Computed values

Formula & System & Functional & Remark & ⁷¹Ga QCC (C_Q) [MHz] \\
\hline
amorphous InGaZnO4 (cooled at 3 K/ps) & Ga atom (bonded to 5 O; 3.79 Å from the defect) at interstitial H (charge -1; as H on metal; nearest metals In at 1.7 Å, Zn at 2.5 Å, Ga at 2.7 Å, Ga at 2.7 Å and Ga at 3.6 Å) & HSE06 on r²SCAN geometries & such values missed their lab check; a learned potential made the glass; usually not the lowest form at this charge; includes a lasting rearrangement of the glass & -10.6 \\